DFT results

Ga2AlN3 (P3m1); DFT-LDA; lattice constant a 3.130 Å; lattice constant c 15.24 Å; density 5.352 g/cm³; mean distance to the nearest neighbour 1.902 Å; shortest distance from Ga to its first shell of neighbours 1.917 Å; longest distance from Ga to its first shell of neighbours 1.941 Å
Ti4CoIr3Sb4 (P-43m); GGA-PBEsol; lattice constant a 6.040 Å; density 9.902 g/cm³; mean distance to the nearest neighbour 2.572 Å